DFT results

Cs$_2$CaGeBr$_6$ in R$\bar{3}$, rhombohedral was studied in r2SCAN+rVV10, where its magnetization M equals 0.00 μB per atom.
Within r2SCAN meta-GGA, Y$_2$SiI in P$\bar{3}$m1, trigonal is found to have a magnetization M of 0.00 μB per atom.
Within r2SCAN meta-GGA, PrPdSb in F$\bar{4}$3m, cubic (remark: 4f moments left out) is found to have a magnetization M of 0.00 μB per atom.
KLiTe in P6$_3$/mmc, hexagonal was studied in r2SCAN+rVV10, where its magnetization M equals 0.00 μB per atom.
Within r2SCAN+rVV10, LaSbTe in P4/nmm, tetragonal is found to have a magnetization M of 0.00 μB per atom.
LiNbRu$_2$ in Fm$\bar{3}$m, cubic was studied in r2SCAN meta-GGA, where its magnetization M equals 0.00 μB per atom.
Within r2SCAN meta-GGA, LuTaC2 in R-3m is found to have a magnetization M of 0.00 μB per atom.
Within r2SCAN meta-GGA, YRh$_2$Pb in Fm$\bar{3}$m, cubic is found to have a magnetization M of 0.21 μB per atom.